Calculated properties

Q: What does hybrid DFT (HSE06) give for the neutral Ni_{Ag} defect in Ni2AgAl3 (space group #156) (calculated in a cell of 24 atoms)?
A: The average DOS within approximately ±0.4 eV of the Fermi level is 0.330 states/eV per atom.

Q: What does optB86b-vdW give for FeSi2 (110) (space group #123) (film 11.4 angstroms in thickness)?
A: The average DOS within approximately ±0.2 eV of the Fermi level is 0.368 states/eV per atom.

Q: What does DFT (PBEsol) give for the Bi_{Ge} defect (site 2 of 3) in SnGeSe2 (space group #156) (1 out of 9)?
A: The calculated ε(lowest unoccupied) − ε(highest occupied) is 0.000 eV.

Task: estimate the DFT (r2SCAN) result for Ni substituting for Co in PtCoO2 (space group R-3m) (1 in 7).
Answer: unit-cell parameter a 2.825 Å, lattice constant c 17.88 Å, mean dopant-site bond length (CN = 6) 1.959 Å and atomic volume change ΔΩ/Ω0 0.706 %

Q: What does DFT (PBEsol) give for the Cd_{Ga} defect (site 1 of 3) in Ca2Au3InGa4 (space group #115) (with 12.5% cadmium)?
A: The average DOS within approximately ±0.4 eV of the Fermi level is 0.414 states/eV per atom.

Q: What does rev-vdW-DF2 give for the Ir_{Pt} defect in Cr3Si-type Mo3Pt (with 12.5% iridium) (remark: doubtful)?
A: The average DOS within approximately ±0.4 eV of the Fermi level is 1.042 states/eV per atom.

Task: estimate the hybrid DFT (HSE06) result for a neutral I vacancy in Ba2CN2BrI (space group Cm) (28-atom cell).
Answer: calculated largest energy gap near the Fermi level 3.186 eV, calculated ε(lowest unoccupied) − ε(highest occupied) 0.831 eV, net spin magnetization integrated over the cell 1 μB and max. atomic spin moment ms 0.025 μB

Task: estimate the DFT (PBEsol) result for BaAg3Sn (100) (space group #107) (film 7.4 angstroms in thickness).
Answer: average DOS within approximately ±0.2 eV of the Fermi level 0.543 states/eV per atom